First-principles data

Al3InP4 (space group #25) by GFN1-xTB (tight binding) -> K0 70 GPa
Sn6Co4VMn (space group #71) by SevenNet-0 (machine-learned potential) -> K0 129 GPa